{"compound": "Na3AcBi2S6", "space_group": "C2/m, No. 12", "method": "r2SCAN+rVV10", "formation energy from the elements [eV/atom]": -1.30}
{"compound": "EuCm(PO4)2", "space_group": "I-4m2, No. 119", "method": "r²SCAN", "unsigned on-site spin magnetic moment (Eu, w/ SOC) [Bohr magnetons]": 5.98, "size of the spin moment μS per curium atom with spin-orbit interaction included [Bohr magnetons]": 6.22, "total ms (with SOC) [μB per formula unit]": 6.75}
{"compound": "Ti4Ni2Ga5", "space_group": "P2/m", "method": "r²SCAN", "C46 [GPa]": 5.0}
{"compound": "silver(I) selenite", "space_group": "P21/c, No. 14", "method": "r²SCAN", "average Bader volume per Ag atom [Å3]": 18.2, "average Bader volume per Se atom [Å3]": 14.0, "average Bader volume per O atom [Å3]": 12.3}